We ran DD-r²SCANH on AlGaMgS3Te [P1] and found that its calculated band gap is 3.8 eV.